Sn2GeS2Se4 in C2/m, monoclinic, 2D sheet, 1 layer by HISS -> electron affinity 5.33 eV
AgOF in C2/m, monoclinic, (010) surface plane, 9.6 Å film by r²SCAN-L -> electron affinity 5.28 eV
WMnBaO6 in P312, trigonal, (11-20) surface plane, 10.2 Å film by HSE06 hybrid DFT -> electron affinity 4.22 eV
BaN6 in P21/m, monoclinic, (010) surface plane, 6.5 Å film by MS1 -> electron affinity 0.92 eV
NiO2 in P63mc, hexagonal, 2D sheet, 1 layer by optPBE-vdW -> electron affinity 7.21 eV
GaZn2NO2 in Cmc21, orthorhombic, (100) surface plane, 14.4 Å film by GGA-PBEsol -> electron affinity 4.41 eV
HgRbBr3 in C2/m, monoclinic, (001) surface plane, 20.4 Å film by HSE06 hybrid DFT -> electron affinity 3.55 eV
Th2N2Se in P-3m1, (11-20) surface, 8.0 Å film by GGA-PBEsol -> electron affinity 2.42 eV